a single Rh adatom on Rh(111) under 1.5% of biaxial compression was studied in DFT (PBEsol), where its nearest-neighbour distance to Rh at the preferred adsorption site equals 2.46 Å, its perpendicular height over the clean surface's highest atom, in the most favorable site equals 1.96 Å, its Bader charge at the most stable site equals 0.03 e, its absolute Hirshfeld spin moment of the adatom at its most stable site equals 0.00 μB and its energy in the hcp hollow less that in the fcc hollow equals 0.036 eV.